DFT results

According to DFT-r2SCAN, hexagonal Sc₂Fe₃Si(101̄0) (P6₃/mmc, hexagonal) has an electron work function of 3.69 eV.
According to DFT-r2SCAN, the (10-10) surface of LuNiAl (P-62m) (no spin) has an electron work function of 3.32 eV.
According to DFT-r2SCAN, monoclinic Fe₈Co₂Ga(112) (C2/m, monoclinic) has an electron work function of 4.81 eV.
According to DFT-r2SCAN, the (111) surface of HfCuSiAs (P4/nmm) has an electron work function of 4.37 eV.
According to DFT-r2SCAN, the (111) surface of Ca3Hg (Pnma) has an electron work function of 2.76 eV.
At the r2SCAN+rVV10 level, hexagonal Hf₃Ta₂Ge₃(101̄2) (P6₃/mcm, hexagonal) shows an electron work function of 4.22 eV.
According to DFT-r2SCAN, hexagonal Hf₄GaC₂(202̄1) (P6₃/mmc, hexagonal) has an electron work function of 3.62 eV.
At the DFT-r2SCAN level, the (111) surface of Y2Ga7 (C2/m) shows an electron work function of 4.10 eV.
At the DFT-r2SCAN level, L12 Cu₃Al(110) (Pm3̄m, cubic) shows an electron work function of 4.57 eV.
According to DFT-r2SCAN, monoclinic Y₅ZrN₆(311) (C2/m, monoclinic) has an electron work function of 1.94 eV.
At the DFT-r2SCAN level, B2 MnNi(111) shows an electron work function of 4.01 eV.
According to DFT-r2SCAN, tetragonal Cu₅Ag₄(001) (I4/mmm, tetragonal) has an electron work function of 4.19 eV.
At the DFT-r2SCAN level, rhombohedral ordered Ba₀.₅Sr₀.₅Pb₃(0001) (R3̄m, rhombohedral) shows an electron work function of 3.54 eV.
According to DFT-r2SCAN, tetragonal NbMn₂Ni₉(113) (P4/mmm, tetragonal) has an electron work function of 4.71 eV.
According to DFT-r2SCAN, orthorhombic MnNi₂(101) (Immm, orthorhombic) has an electron work function of 4.72 eV.
At the DFT-r2SCAN level, the (102) surface of YCu6Ge2 (P4/mmm) shows an electron work function of 4.19 eV.